Q: What does HSE06 give for Si substitutional at the Se site of freestanding single-layer InSe (remark: such sites, shapes and spins missed their lab check)?
A: The net spin moment (charge -2) is 0.0 μB, the distance from the Si atom to its nearest neighbour, In (charge -2) is 2.59 Å and the Bader charge of the Si atom (charge -2) is -0.26 e.

Task: estimate the HSE06 result for an N dangling bond (backed by three Ga) with S in place of the N near the interface of Al2SiO5 on GaN(0001) (interface 2 (Al2SiO5 on N-polar GaN(000-1)), 1.2 Å into the GaN) (remark: one site in one model).
Answer: net spin moment (charge state 0) 0.00 μB, length of the S atom's shortest bond, to Ga (charge state 0) 2.227 Å and intrinsic atomic orbital (IAO) charge of the S atom (charge state 0) -0.14 e

Task: estimate the HSE06 result for a Si dangling bond back-bonded to three Si atoms near the nitrided SiO2/Si(001) interface (z = 1.4 Å into Si, with z = 0 at interface 1) (remark: one site in one model).
Answer: net spin moment (charge state 0) 1 μB, length of the Si atom's shortest bond, to Si (charge state 0) 2.326 Å, intrinsic atomic orbital (IAO) charge of the Si atom (charge state 0) -0.03 e and largest Hirshfeld spin of one atom, on Si (charge state 0) 0.58 μB

Task: estimate the HSE06 result for a Ga vacancy near the interface of Al2O3 on GaN(0001) (6.1 Å into the GaN from interface 1 (Ga-face (0001) GaN against Al2O3), site bonded to 4 N) (remark: one site in one model; the defect moves or rebonds away from this site).
Answer: net spin moment (charge state +3) 0.00 μB and shortest distance across the vacancy, N-N (charge state +3) 1.26 Å

Q: What does HSE06 give for vanadium on Pt's site in free-standing monolayer 1T-PtSe2 (remark: the spin is unsure; may be a broken-symmetry spin state; such sites, shapes and spins missed their lab check)?
A: The net spin moment (charge +1) is 0.0 μB.

Q: What does HSE06 give for a threefold-coordinated Si defect (bonded to three Si) to which F is added, near the interface of Al2O3 on (001)-oriented Si (0.6 Å deep in Si, interface 2, bottom Si(001)/Al2O3 interface) (remark: one site in one model)?
A: The net spin moment (charge state 0) is 0.00 μB, the length of the F atom's shortest bond, to Si (charge state 0) is 1.62 Å and the intrinsic atomic orbital (IAO) charge of the F atom (charge state 0) is -0.53 e.

Q: What does HSE06 give for near-interfacial V_O in model 2 of an amorphous SiO2/InGaZnO4 bilayer, both layers amorphous (4.4 Å from interface 2 in a-SiO2, coordinated by 2 Si) (remark: one site in one model)?
A: The net spin moment (charge state +1) is 1 μB, the shortest distance across the vacancy, Si-Si (charge state +1) is 4.34 Å and the largest Hirshfeld spin of one atom, on Si (charge state +1) is 0.72 μB.

Q: What does HSE06 give for interstitial hydrogen near the interface between amorphous Al2O3 and the underlying amorphous InGaZn4O7 (host a-Al2O3, depth from interface 1: 4.0 Å, bonded neighbors: 1 O at q = +1, 2 Al at q = -1) (remark: one site in one model)?
A: The net spin moment (charge state -1) is 0.00 μB, the length of the H atom's shortest bond, to Al (charge state -1) is 1.735 Å and the intrinsic atomic orbital (IAO) charge of the H atom (charge state -1) is -0.27 e.

Q: What does HSE06 give for molybdenum atom replacing sulfur in a free-standing 2H-MoS2 monolayer (remark: such sites, shapes and spins missed their lab check)?
A: The net spin moment (charge +1) is 1 μB, the net spin moment (charge 0) is 2 μB and the net spin moment (charge -1) is 3 μB.

Task: estimate the HSE06 result for missing O atom with N added, near the boundary of amorphous Al2O3 on amorphous InGaZnO4 (6.4 Å deep in a-InGaZnO4, measured from interface 1) (remark: one site in one model; the passivant doesn't stay bonded at the defect).
Answer: net spin moment (charge state +4) 1 μB, length of the N atom's shortest bond, to O (charge state +4) 1.133 Å, intrinsic atomic orbital (IAO) charge of the N atom (charge state +4) 0.12 e and largest Hirshfeld spin of one atom, on N (charge state +4) 0.52 μB

Q: What does HSE06 give for an O vacancy near the interface of Al2O3 on cation-terminated In0.5Ga0.5As(001) (0.0 Å into the amorphous Al2O3 from interface 2, the lower cation-terminated (001) face of In0.5Ga0.5As against Al2O3, at a site bonded to 1 Al + 1 Ga + 1 In) (remark: one site in one model)?
A: The net spin moment (charge state 0) is 0.00 μB and the shortest distance across the vacancy, Al-Ga (charge state 0) is 3.37 Å.

Task: estimate the HSE06 result for a near-interface O vacancy with incorporated F in the HfO2/Si(001) stack (0.3 Å into the amorphous HfO2 from interface 1, the upper (001) face of Si against HfO2) (remark: one site in one model).
Answer: net spin moment (charge state 0) 1 μB, length of the F atom's shortest bond, to Si (charge state 0) 1.662 Å, intrinsic atomic orbital (IAO) charge of the F atom (charge state 0) -0.53 e and largest Hirshfeld spin of one atom, on Si (charge state 0) 0.46 μB